| crystal | space group | functional | remark | result |
|---|---|---|---|---|
| BaZnMnF7 | P21/c | r2SCAN+U | - | elastic constant (C44) 31.1 GPa; elastic constant (C55) 30.1 GPa; elastic constant (C66) 28.2 GPa; elastic constant (C15) 8.3 GPa; elastic constant (C25) -6.7 GPa; elastic constant (C35) 8.5 GPa |
| C6H12MnN8O4 | P-1 | r2SCAN+rVV10 | - | elastic constant (C45) -0.3 GPa; elastic constant (C46) 2.1 GPa; elastic constant (C56) -0.9 GPa |
| Sc5Se4S | Immm | DFT-r2SCAN | - | elastic constant (C11) 151 GPa; elastic constant (C12) 28.9 GPa; elastic constant (C13) 91.1 GPa; elastic constant (C22) 211 GPa; elastic constant (C23) 33.6 GPa; elastic constant (C33) 148 GPa |
| Ag2Al2SnS6 | C2/m | DFT-r2SCAN | - | elastic constant (C11) 114 GPa; elastic constant (C12) 31.1 GPa; elastic constant (C13) 22.3 GPa; elastic constant (C22) 116 GPa; elastic constant (C23) 20.2 GPa; elastic constant (C33) 149 GPa |
| Sc6NbTe2 | P-62m | DFT-r2SCAN | - | elastic constant (C11) 113 GPa; elastic constant (C12) 52.4 GPa; elastic constant (C13) 43.1 GPa; elastic constant (C33) 83.5 GPa; elastic constant (C44) 51.6 GPa |
| AuGeTe | Pmn21 | r2SCAN+rVV10 | - | elastic constant (C44) 10.0 GPa; elastic constant (C55) 20.2 GPa; elastic constant (C66) 10.4 GPa |
| Cs2Zn3SnAs4 | C222 | r2SCAN+rVV10 | - | elastic constant (C11) 71.5 GPa; elastic constant (C12) 16.8 GPa; elastic constant (C13) 31.9 GPa; elastic constant (C22) 44.5 GPa; elastic constant (C23) 16.7 GPa; elastic constant (C33) 71.5 GPa |
| Ca3MnN3 | Cmcm | DFT-r2SCAN | - | elastic constant (C44) 55.0 GPa; elastic constant (C55) 44.6 GPa; elastic constant (C66) 51.6 GPa |
| MnPd4Zn5 | P4/mmm | DFT-r2SCAN | elastically unstable | elastic constant (C11) 134 GPa; elastic constant (C12) 159 GPa; elastic constant (C13) 122 GPa; elastic constant (C33) 176 GPa; elastic constant (C44) 84.4 GPa; elastic constant (C66) 88.8 GPa |
| CaLa2AlO | P4/mmm | DFT-r2SCAN | - | elastic constant (C11) 133 GPa; elastic constant (C12) 29.9 GPa; elastic constant (C13) 40.7 GPa; elastic constant (C33) 101 GPa; elastic constant (C44) 47.1 GPa; elastic constant (C66) 31.0 GPa |
| Ca4Au5Zn3 | Pm | DFT-r2SCAN | - | elastic constant (C11) 84.4 GPa; elastic constant (C12) 46.5 GPa; elastic constant (C13) 48.4 GPa; elastic constant (C22) 102 GPa; elastic constant (C23) 80.1 GPa; elastic constant (C33) 99.1 GPa |
| Zr5VFe4 | P4/mmm | DFT-r2SCAN | - | elastic constant (C11) 221 GPa; elastic constant (C12) 55.7 GPa; elastic constant (C13) 57.7 GPa; elastic constant (C33) 218 GPa; elastic constant (C44) 35.1 GPa; elastic constant (C66) 48.0 GPa |
| Sn5Se4S | I4/mmm | r2SCAN+rVV10 | - | elastic constant (C11) 98.0 GPa; elastic constant (C12) 59.5 GPa; elastic constant (C13) 11.5 GPa; elastic constant (C33) 146 GPa; elastic constant (C44) 18.3 GPa; elastic constant (C66) 67.4 GPa |
| antiperovskite Sc3InN | Pm-3m | DFT-r2SCAN | - | elastic constant (C11) 227 GPa; elastic constant (C12) 56.3 GPa; elastic constant (C44) 91.8 GPa |
| V12IrSi3 | Pmmm | DFT-r2SCAN | - | elastic constant (C11) 355 GPa; elastic constant (C12) 144 GPa; elastic constant (C13) 153 GPa; elastic constant (C22) 378 GPa; elastic constant (C23) 133 GPa; elastic constant (C33) 373 GPa |
| LaNbGa | P4/nmm | DFT-r2SCAN | - | elastic constant (C11) 88.4 GPa; elastic constant (C12) 76.2 GPa; elastic constant (C13) 23.8 GPa; elastic constant (C33) 53.4 GPa; elastic constant (C44) 20.4 GPa; elastic constant (C66) 53.1 GPa |
| BaLaTe4 | C2/m | r2SCAN+rVV10 | - | elastic constant (C46) -2.0 GPa |
| La3Co4Ni2 | C2/m | DFT-r2SCAN | - | elastic constant (C46) -0.2 GPa |
| ordered Zr0.25Ti0.75N | Cmmm | DFT-r2SCAN | - | elastic constant (C44) 158 GPa; elastic constant (C55) 225 GPa; elastic constant (C66) 154 GPa |
| La2AgAu3Al4 | P-4m2 | DFT-r2SCAN | - | elastic constant (C11) 162 GPa; elastic constant (C12) 52.2 GPa; elastic constant (C13) 81.8 GPa; elastic constant (C33) 139 GPa; elastic constant (C44) 49.8 GPa; elastic constant (C66) 32.6 GPa |
| Rb3PuO4(OH)2·H2O | P21/c | DFT-r2SCAN | - | elastic constant (C11) 38.9 GPa; elastic constant (C12) 16.3 GPa; elastic constant (C13) 22.0 GPa; elastic constant (C22) 47.2 GPa; elastic constant (C23) 25.8 GPa; elastic constant (C33) 50.9 GPa |
| Ca3MgCu | P21/m | DFT-r2SCAN | - | elastic constant (C11) 32.6 GPa; elastic constant (C12) 26.2 GPa; elastic constant (C13) 16.6 GPa; elastic constant (C22) 30.6 GPa; elastic constant (C23) 23.1 GPa; elastic constant (C33) 36.0 GPa |
| SrLaAuSi3 | Fmmm | DFT-r2SCAN | - | elastic constant (C11) 190 GPa; elastic constant (C12) 40.0 GPa; elastic constant (C13) 55.9 GPa; elastic constant (C22) 120 GPa; elastic constant (C23) 39.7 GPa; elastic constant (C33) 186 GPa |
| monoclinic Ba2BiTaO6 | - | DFT-r2SCAN | - | elastic constant (C44) 28.5 GPa; elastic constant (C55) 68.7 GPa; elastic constant (C66) 30.4 GPa; elastic constant (C15) 7.7 GPa; elastic constant (C25) -15.9 GPa; elastic constant (C35) -11.6 GPa |
| Sc2Hf2Zr5 | C2/m | DFT-r2SCAN | - | elastic constant (C44) 26.1 GPa; elastic constant (C55) 30.3 GPa; elastic constant (C66) 39.0 GPa; elastic constant (C15) 14.1 GPa; elastic constant (C25) -13.9 GPa; elastic constant (C35) -0.7 GPa |
| C5H5AgN2O2 | P21/c | r2SCAN+rVV10 | - | elastic constant (C44) 9.3 GPa; elastic constant (C55) 20.7 GPa; elastic constant (C66) 8.3 GPa; elastic constant (C15) 22.4 GPa; elastic constant (C25) 7.7 GPa; elastic constant (C35) 9.8 GPa |
| Ba2(H2PO3)2(C2O4) | C2/c | r2SCAN+rVV10 | - | elastic constant (C11) 86.9 GPa; elastic constant (C12) 36.6 GPa; elastic constant (C13) 36.5 GPa; elastic constant (C22) 75.2 GPa; elastic constant (C23) 33.1 GPa; elastic constant (C33) 111 GPa |
| BaSrPdO3 | Imm2 | DFT-r2SCAN | - | elastic constant (C11) 139 GPa; elastic constant (C12) 53.9 GPa; elastic constant (C13) 60.0 GPa; elastic constant (C22) 250 GPa; elastic constant (C23) 56.1 GPa; elastic constant (C33) 219 GPa |
| CaMnF5 | C2/c | r2SCAN+U | - | elastic constant (C44) 29.1 GPa; elastic constant (C55) 53.2 GPa; elastic constant (C66) 10.3 GPa; elastic constant (C15) 53.9 GPa; elastic constant (C25) -26.6 GPa; elastic constant (C35) -12.4 GPa |
| Fe2(HPO3)F2 | Pnma | r2SCAN+U | - | elastic constant (C11) 142 GPa; elastic constant (C12) 51.7 GPa; elastic constant (C13) 55.8 GPa; elastic constant (C22) 171 GPa; elastic constant (C23) 50.0 GPa; elastic constant (C33) 90.4 GPa |
| Zr3TaGa2 | Fmm2 | DFT-r2SCAN | - | elastic constant (C44) 61.7 GPa; elastic constant (C55) 99.1 GPa; elastic constant (C66) 98.8 GPa |
| Zr2Co2Si | C2/c | DFT-r2SCAN | - | elastic constant (C11) 261 GPa; elastic constant (C12) 126 GPa; elastic constant (C13) 144 GPa; elastic constant (C22) 230 GPa; elastic constant (C23) 146 GPa; elastic constant (C33) 205 GPa |